First-principles data

1. clean Pt(111), ordered monolayer of the carboxylic acid C13H26O2 (R-COOH → RCOO* + ½ H2, R = dodecyl), 4.28 molecules per nm², 2 per cell: rev-vdW-DF2 (remark: this kind of calculation missed its lab check; such tilts were far too large) mean tilt angle θ of the tails relative to the surface normal 43 degrees
2. H-terminated (111) face of diamond, one H on every top C atom, ordered monolayer of the alkene C8H8 (C-H* + R-CH=CH2 → C-CH2CH2R*, R = phenyl), 4.56 molecules per nm², 2 per cell: rev-vdW-DF2 (remark: this kind of calculation missed its lab check; such tilts were far too large) mean tilt angle θ of the tails relative to the surface normal 21 degrees
3. clean Ta(110), ordered monolayer of the phosphonic acid C11H25O4P (R-PO(OH)2 → RPO3H* + ½ H2, R = 11-hydroxyundecyl), 5.21 molecules per nm², 2 per cell: rev-vdW-DF2 (remark: this kind of calculation missed its lab check; such tilts were far too large) mean tilt angle θ of the tails relative to the surface normal 16 degrees
4. ZrO₂(001) (monoclinic, clean surface), ordered monolayer of C6H6O (R-OH → RO* + H*, R = phenyl, H* on a surface anion), 2.48 molecules per nm², 2 per cell: rev-vdW-DF2 (remark: this kind of calculation missed its lab check; such tilts were far too large) mean tilt angle θ of the tails relative to the surface normal 5 degrees
5. uncoated AlN(101̄0) substrate, ordered monolayer of the carboxylic acid C13H26O2 (R-COOH → RCOO* + H*, R = dodecyl, H* on a surface anion), 4.32 molecules per nm², 2 per cell: rev-vdW-DF2 (remark: this kind of calculation missed its lab check; such tilts were far too large) mean tilt angle θ of the tails relative to the surface normal 37.5 degrees
6. clean β-Ga₂O₃(010) slab, ordered monolayer of the sulfonic acid C8H18O3S (R-SO3H → RSO3* + H*, R = octyl, H* on a surface anion), 2.91 molecules per nm², 2 per cell: rev-vdW-DF2 (remark: this kind of calculation missed its lab check; such tilts were far too large) mean tilt angle θ of the tails relative to the surface normal 58 degrees
7. uncoated Cu₂O(111) substrate, ordered monolayer of the sulfonic acid C6H6O3S (R-SO3H → RSO3* + H*, R = phenyl, H* on a surface anion), 4.84 molecules per nm², 3 per cell: rev-vdW-DF2 (remark: this kind of calculation missed its lab check; such tilts were far too large; a non-stoichiometric surface may be more stable; not every molecule is bonded to the surface; protons moved, so the layer isn't quite the equation's product; includes a rearrangement of the surface) mean tilt angle θ of the tails relative to the surface normal 51.7 degrees
8. bare Au(111), ordered monolayer of the phosphonic acid C11H25O4P (R-PO(OH)2 → RPO3H* + ½ H2, R = 11-hydroxyundecyl), 3.92 molecules per nm², 2 per cell: rev-vdW-DF2 (remark: this kind of calculation missed its lab check; such tilts were far too large; without the herringbone reconstruction) mean tilt angle θ of the tails relative to the surface normal 45.5 degrees
9. bare CoSi2(111), ending in a Si-Co-Si trilayer, ordered monolayer of the carboxylic acid C13H26O2 (R-COOH → RCOO* + ½ H2, R = dodecyl), 5.47 molecules per nm², 2 per cell: rev-vdW-DF2 (remark: this kind of calculation missed its lab check; such tilts were far too large; includes a rearrangement of the surface) mean tilt angle θ of the tails relative to the surface normal 20.5 degrees
10. bare W(110), ordered monolayer of the phosphonic acid C7H9O3P (R-PO(OH)2 → RPO3H* + ½ H2, R = benzyl), 4.72 molecules per nm², 2 per cell: rev-vdW-DF2 (remark: this kind of calculation missed its lab check; such tilts were far too large) mean tilt angle θ of the tails relative to the surface normal 40.5 degrees
11. uncoated GaN(101̄0) substrate, ordered monolayer of the thiol C11H25NS (R-SH → RS* + H*, R = 11-aminoundecyl, H* on a surface anion), 2.43 molecules per nm², 2 per cell: rev-vdW-DF2 (remark: this kind of calculation missed its lab check; such tilts were far too large) mean tilt angle θ of the tails relative to the surface normal 65.5 degrees
12. bare MgO(100), ordered monolayer of the amine C10H6F17N (R-NH2 → RNH2*, R = 1H,1H,2H,2H-perfluorodecyl), 3.25 molecules per nm², 2 per cell: rev-vdW-DF2 (remark: this kind of calculation missed its lab check; such tilts were far too large) mean tilt angle θ of the tails relative to the surface normal 29.5 degrees